DFT results

KVBr6 (I-4) was studied in r2SCAN+rVV10, where its frequency of the lowest-lying optical mode equals 21 cm^-1, its highest zone-centre vibrational frequency including the LO shift equals 282 cm^-1 and its ν(K) for oscillation in unison with its own images equals 95 cm^-1.
Within r2SCAN+rVV10, Cs2TeO3 (P321) is found to have a frequency of the lowest-lying optical mode of 48 cm^-1, a highest zone-centre vibrational frequency including the LO shift of 768 cm^-1 and a total hyperbolic bandwidth of 124 cm^-1.
NbO2(ClO2) (Cm) was studied in r2SCAN+rVV10, where its frequency of the lowest-lying optical mode equals -40 cm^-1 and its highest zone-centre vibrational frequency including the LO shift equals 976 cm^-1.
Within r2SCAN+D4, ZrCl4 (C2/m) is found to have a frequency of the lowest-lying optical mode of 50 cm^-1, a highest zone-centre vibrational frequency including the LO shift of 419 cm^-1, a total hyperbolic bandwidth of 189 cm^-1 and an ω_min of the polar optical modes of 76 cm^-1.
Lu7Y2Pd5Cu2 (P4mm) was studied in r²SCAN, where its frequency of the lowest-lying optical mode equals 21 cm^-1, its maximum phonon frequency ω_max at the Gamma point (no NAC) equals 140 cm^-1 and its ν(Y) for oscillation in unison with its own images equals 88 cm^-1.
rhombohedral CsGeBr3 (R3m) was studied in r2SCAN+rVV10, where its frequency of the lowest-lying optical mode equals 38 cm^-1, its highest zone-centre vibrational frequency including the LO shift equals 210 cm^-1, its total hyperbolic bandwidth equals 49 cm^-1 and its ω_min of the polar optical modes equals 38 cm^-1.
LiBeBr3 (C2/m) was studied in r2SCAN+rVV10, where its frequency of the lowest-lying optical mode equals 46 cm^-1, its highest zone-centre vibrational frequency including the LO shift equals 583 cm^-1, its total hyperbolic bandwidth equals 338 cm^-1 and its ω_min of the polar optical modes equals 129 cm^-1.
Within r2SCAN+rVV10, Th3N4 (R-3m) is found to have a frequency of the lowest-lying optical mode of 64 cm^-1, a highest zone-centre vibrational frequency including the LO shift of 633 cm^-1 and a total hyperbolic bandwidth of 246 cm^-1.
Within r2SCAN+rVV10, NaAlSiTe4 (I222) is found to have a frequency of the lowest-lying optical mode of 29 cm^-1, a highest zone-centre vibrational frequency including the LO shift of 382 cm^-1 and a ν(Na) for oscillation in unison with its own images of 91 cm^-1.
AcF3 (Pmmn) was studied in r²SCAN, where its frequency of the lowest-lying optical mode equals 93 cm^-1, its ω_min of the polar optical modes equals 129 cm^-1 and its spectral width with ε′ < 0 between 30 and 330 cm⁻¹ equals 149 cm^-1.
Within r2SCAN+rVV10, TlMgCl3 (Pnma) is found to have a frequency of the lowest-lying optical mode of 23 cm^-1, a highest zone-centre vibrational frequency including the LO shift of 340 cm^-1, a total hyperbolic bandwidth of 32 cm^-1 and an ω_min of the polar optical modes of 34 cm^-1.
NaGaSeS (Ima2) was studied in r2SCAN+rVV10, where its frequency of the lowest-lying optical mode equals 44 cm^-1, its highest zone-centre vibrational frequency including the LO shift equals 377 cm^-1 and its ν(Na) for oscillation in unison with its own images equals 123 cm^-1.
BiBr3 (P2_1/c) was studied in r2SCAN+rVV10, where its frequency of the lowest-lying optical mode equals 28 cm^-1 and its frequency of the highest phonon mode equals 192 cm^-1.
rhombohedral AgBiSe2 (R-3m) was studied in r2SCAN+rVV10, where its frequency of the lowest-lying optical mode equals 66 cm^-1 and its highest zone-centre vibrational frequency including the LO shift equals 163 cm^-1.
Within r2SCAN+rVV10, NaOH·2H2O (Amm2) is found to have a frequency of the lowest-lying optical mode of 81 cm^-1, a highest zone-centre vibrational frequency including the LO shift of 3770 cm^-1 and a ν(Na) for oscillation in unison with its own images of 174 cm^-1.